Simulation summary

antipolar o-Hf<sub>0.5</sub>Zr<sub>0.5</sub>O<sub>2</sub> (Pbca) with 6.25% of cation sites occupied by Al and 6.25% by P, zero stress, one Hf<sub>14</sub>Zr<sub>14</sub>Al<sub>2</sub>P<sub>2</sub>O<sub>64</sub> special quasirandom structure (SQS) by r2SCAN+rVV10 (remark: not checked against measurements) => computed bandgap energy (counting any defect levels) 3.91 eV
H<sub>2</sub>* → 2 H* on acac-precovered Mo(321) (2.4 acac/nm²), 1.67 nm² cell, acac: acetylacetonate by optB88-vdW//rev-vdW-DF2 (remark: the same calculation in rev-vdW-DF2 missed its lab check on clean surfaces' barriers; the clean surface's cell may differ in width) => transition-state energy relative to that on the clean surface, both referenced to the gas phase 0.09 eV
V_Si near the interface of a pseudomorphic Si<sub>0.5</sub>Ge<sub>0.5</sub> epilayer on Si(001), 3.4 Å from interface 1 on the Si side by r2SCAN meta-GGA (remark: one site in one model; the defect moves or rebonds away from this site; the same calculation in HSE06 missed its lab check) => (0/-1) charge transition level above the VBM of Si<sub>0.5</sub>Ge<sub>0.5</sub> 0.02 eV, (-1/-2) charge transition level above the VBM of Si<sub>0.5</sub>Ge<sub>0.5</sub> 0.16 eV
TiN(100) surface without adsorbates, reaction TaCl5 → TaCl4* + Cl* (dissociative adsorption), surface cell area 1.16 nm² by RPBE//r2SCAN+rVV10 (remark: not checked against measurements) => adsorption energy of the reactant before it reacts (negative values mean binding) -2.15 eV, energy of the product relative to the separated reactants -1.97 eV
CCHCHCHC* → CHCHC* + CHC* on the Al/Cu-terminated θ-CuAl<sub>2</sub>(101) surface by optB88-vdW//rev-vdW-DF2 (remark: not checked against measurements) => ΔE<sub>rxn</sub> (species adsorbed separately) 0.49 eV
aqueous-phase ligand exchange equilibrium [Rh(NH<sub>3</sub>)<sub>3</sub>(H<sub>2</sub>O)<sub>3</sub>]³⁺ + NH<sub>3</sub> ⇄ [Rh(NH<sub>3</sub>)<sub>4</sub>(H<sub>2</sub>O)<sub>2</sub>]³⁺ + H<sub>2</sub>O by ωB97M-V/SMD//B3LYP-D4 with 12 explicit outer waters plus a DLPNO-CCSD(T) correction found without them (remark: the same calculation in ωB97M-V/SMD missed its lab check; the method's mean absolute error on like measurements is 2.3 log units) => log K for binding at 25 °C 10.8
germanium (Ge) in Fd-3m, undissociated screw dislocation with interstitial Pd at its core,, Burgers vector 1/2⟨110⟩, line along ⟨110⟩, core structure: glide set, reconstructed with a double period, one defect per 16.1 Å of line by HSE06 on r2SCAN geometries (remark: the same calculation in r2SCAN missed its lab check in Si; an electronic state is unsure) => binding energy to the dislocation in charge state 0 (positive = attractive) 1.15 eV
bare W(110), C atom (in C5H13O2Si; bonded to 2 H, C and Si) of reacted Si(nPr)(OMe)3 (split into C5H13O2Si (on W) and CH3O (on W)), coverage 0.67 per nm² by r2SCAN ΔSCF on r2SCAN+rVV10 geometries (remark: not checked against measurements; other products may be lower) => core-level C 1s binding-energy shift (relative to C bonded to 2 H, C and Si in gaseous Si(nPr)(OMe)3, after adding the adsorbate-free surface's work function) -0.64 eV, initial-state part of the C 1s shift (relative to C bonded to 2 H, C and Si in gaseous Si(nPr)(OMe)3, after adding the adsorbate-free surface's work function) 1.32 eV, final-state (screening) part of the C 1s shift (relative to C bonded to 2 H, C and Si in gaseous Si(nPr)(OMe)3, after adding the adsorbate-free surface's work function) -1.96 eV
short-circuited MIM structure (insulator: wurtzite AlN(0001), electrodes: IrAl(110)), 8 cation planes thick, CsCl-type IrAl strained to fit the film, abrupt single-domain model, polarized from bottom to top, with one N moved from the film's outermost layer into the electrode at the bottom interface, one per 83 Å², neutral cell, planes counted from the interface that the polarization points away from by r2SCAN+rVV10 (remark: not checked against measurements; the electrode is strained by up to 5.8%; an electrode reconstructed; the defect may be spread over several sites) => defect-induced band-edge shift in cation plane 1 (referenced to E<sub>F</sub>) -0.28 eV, defect-induced band-edge shift in cation plane 2 (referenced to E<sub>F</sub>) -0.32 eV, defect-induced band-edge shift in cation plane 3 (referenced to E<sub>F</sub>) -0.26 eV, defect-induced band-edge shift in cation plane 4 (referenced to E<sub>F</sub>) -0.21 eV, defect-induced band-edge shift in cation plane 5 (referenced to E<sub>F</sub>) -0.15 eV, defect-induced band-edge shift in cation plane 6 (referenced to E<sub>F</sub>) -0.10 eV
HfAl in Cmcm, N at a vacancy of Al near Al on Hf's site by r2SCAN meta-GGA (remark: another form has nearly the same energy) => Ω<sub>rel</sub> (supercell size: 192 sites) -7.0 Å^3, d<sub>min</sub>(defect–Al) 2.08 Å
gaseous Ph, name: phenyl radical by binary-encounter-Bethe (BEB) theory on G0W0 levels//ωB97X-D3(BJ) (remark: not checked against measurements) => electron energy at the ionization cross section maximum 72 eV
clean anatase TiO<sub>2</sub> (001) slab, etch step CF3I(g) → CF3 (on 1 O and 1 Ti) + I (on 1 Ti), with the surface's Ti-O parted (CF3I breaking its C-I bond), surface unit cell of 1.28 nm² by transition-state theory on r2SCAN+rVV10 (remark: not checked against measurements; the surface is metastable, as it has a lower form) => log10 of the rate per empty site in s⁻¹ for gas-phase reactant at 1 Torr crossing the barrier at 250 °C -7.9, log10 of the rate per empty site in s⁻¹ for gas-phase reactant at 1 Torr crossing the barrier at 600 °C -4.0, base-10 logarithm of the forward rate constant in s⁻¹ at 25 °C, with the adsorbed state as the initial state -17.2, base-10 logarithm of the forward rate constant in s⁻¹ at 250 °C, with the adsorbed state as the initial state -4.4, base-10 logarithm of the forward rate constant in s⁻¹ at 600 °C, with the adsorbed state as the initial state 2.5
amorphous indium gallium zinc oxide with an atomic ratio of In:Ga:Zn = 1:1:2, O atom (bonded to 2 Ga and 1 Zn; 3.85 Å from the defect) at an O vacancy with one H 4.3 Å away (charge -1; as H on metal; the missing O was bonded to 2 In and 2 Zn; the metals nearest to the vacant site are In at 1.7 Å, Zn at 1.9 Å, Zn at 2.0 Å, Zn at 2.6 Å and Zn at 3.3 Å) by r2SCAN meta-GGA (remark: such values missed their lab check; a learned potential made the glass; it may ionize in a larger cell; metals trap two of the electrons, and in HSE06 such forms are almost never as stable as charge +1; includes a lasting rearrangement of the glass) => ¹⁷O C_Q -4.27 MHz, asymmetry η<sub>Q</sub> of the quadrupole coupling tensor 0.52
monoclinic Hf<sub>0.5</sub>Zr<sub>0.5</sub>O<sub>2</sub> (P21/c) alloyed with Mg and Ta at 6.25% and 12.5% of the metal sites, respectively, zero stress, one Hf<sub>13</sub>Zr<sub>13</sub>Ta<sub>4</sub>Mg<sub>2</sub>O<sub>64</sub> special quasirandom structure (SQS) by DFT-LDA (remark: not checked against measurements) => shortest pseudocubic lattice parameter 5.038 Å, second-longest pseudocubic lattice parameter 5.133 Å, long-axis lattice parameter of the pseudocubic cell 5.208 Å
N vacancy close to the GaN(0001)/HfO<sub>2</sub> interface, in GaN, 3.5 Å from interface 2 (GaN (000-1), N face, against HfO<sub>2</sub>), 4 Ga neighbours by HISS (remark: one site in one model; a metastable level in HSE06; the same calculation in HSE06 missed its lab check) => (+3/+2) charge transition level above the VBM of GaN 1.28 eV, (+2/+1) charge transition level above the VBM of GaN 1.17 eV, (+1/0) charge transition level above the VBM of GaN 3.85 eV, (0/-1) charge transition level above the VBM of GaN 3.56 eV
amorphous As<sub>2</sub>Se<sub>3</sub> network, reaction Se-Se + H2O → Se-OH + H-Se of one molecule with one Se-Se bond, bond length 2.31 Å at one typical site, Se under attack bonded to 1 Se and 1 As, leaving Se to 1 Se and 1 As, inclined 103° to the bond by transition-state theory on r2SCAN+rVV10 (remark: not checked against measurements; a learned potential made the glass; other bonds change too; no tunnelling or back reaction) => log10 of the pre-exponential factor in s⁻¹ at 900 °C, including the zero-point contribution 13.2
Si-Si bond oxidation of SiH<sub>3</sub>-SiH<sub>3</sub> (silicon cluster model) by HO<sub>2</sub>⁻ in aqueous solution, without extra explicit H₂O, c(etchant) = 1 mol/L, stepwise oxidation route by ωB97M-V/SMD//B3LYP-D4 (remark: this method missed its lab check; the change with temperature is unreliable; with so few waters the barrier may be far off) => free energy of activation ΔG<sub>act</sub> (80 °C, max. rise from reactants or any prior minimum) 36.5 kJ/mol, log10(k<sub>Eyring</sub>/s⁻¹) per bond at 80 °C with 1 mol/L etchant 7.5
gas-phase abstraction WH2Cp2 + CF3 → WHCp2 + CHF3 by ωB97X-D3(BJ) => W Hirshfeld charge (first product) 0.20 e, r(C–H) for the bond formed in the second product 1.10 Å, Mayer bond index for the C-H bond formed in the second product 0.99, q<sub>Hirshfeld</sub>(C) in product 2 0.21 e
bilayer of H-WSTe (S-W-Te from the bottom) in AbA CaC stacking, site order: bottom to top, uppercase = anion by rev-vdW-DF2 with spin-orbit coupling (remark: not checked against measurements; rough, as the gap is nearly or fully closed) => vacuum-aligned VBM (upper-side vacuum as zero, at 0.03 of the Γ-to-K path) -3.321 eV, proportion of the valence-band-edge state localised in layer 1 from the bottom 97 %, proportion of the valence-band-edge state localised in layer 2 from the bottom 3 %, conduction band edge E<sub>c</sub> at 0.56 of the Γ–K distance from the zone center, relative to the vacuum level on the upper side -3.347 eV, fraction of the CBM state localized on layer 1 from the bottom 4 %, fraction of the CBM state localized on layer 2 from the bottom 96 %
pristine (010) facet of β-phase Ga<sub>2</sub>O<sub>3</sub>, B atom (in B2H5; bonded to 3 H and B, and to O of the surface) of reacted B2H6 (split into B2H5 (on O) and H (on Ga)), adsorbed at an areal density of 0.73/nm² by r2SCAN ΔSCF on r2SCAN+rVV10 geometries (remark: its lab check passed, but had no case like this; the surface is metastable, as it has a lower form; other products may be lower) => B 1s binding energy (referenced to the vacuum level of the adsorbate-free surface, calibrated to one measured line) 197.40 eV
alpha-alumina, Tc-on-Al substitution (Tc<sub>Al</sub>), most stable geometry for each charge state by HSE06 hybrid DFT (remark: not checked against measurements) => (1-/0) thermodynamic transition level above the valence band edge 5.47 eV, pressure coefficient of ε(0/-1) − E<sub>V</sub> 11 meV/GPa, pressure derivative of the (0/-1) level depth below the conduction-band minimum 40 meV/GPa
non-crystalline In-Ga oxide of metal composition In:Ga = 1:5, O atom (bonded to 3 Ga; 3.33 Å from the defect) at interstitial H (charge +1; as a hydroxyl; nearest metals Ga at 2.5 Å, Ga at 2.6 Å, In at 2.8 Å, Ga at 2.8 Å and In at 2.9 Å) by r2SCAN meta-GGA (remark: such values missed their lab check; a learned potential made the glass) => ¹⁷O C_Q 5.63 MHz, asymmetry η<sub>Q</sub> of the quadrupole coupling tensor 0.74
amorphous form of InGaZnO<sub>4</sub>, metal with a share of the trapped electrons at an O vacancy holding one H (charge -1; with two electrons trapped on metals) by LAK ΔSCF on r2SCAN geometries (remark: not checked against measurements; a learned potential made the glass; some sites may ionize in a larger cell; some sites include a lasting rearrangement of the glass; most sites are probably less stable than at charge +1) => Zn 2p binding energy shift scatter (1σ, 27 sites where the selected atom is Zn) 0.35 eV
reaction Si3H8* → SiH3SiH2* + SiH3* on Si-terminated CoSi2(111) precovered with 1.3 iPr-amd per nm², 1.49 nm² cell, iPr-amd: N,N'-diisopropylacetamidinate by optB88-vdW//rev-vdW-DF2 (remark: the same calculation in rev-vdW-DF2 missed its lab check on clean surfaces' barriers; a lower path, on which other bonds change too, may exist; only an estimate, as no saddle converged; the clean surface's cell may differ in width) => transition-state energy relative to that on the clean surface, both referenced to the gas phase 0.06 eV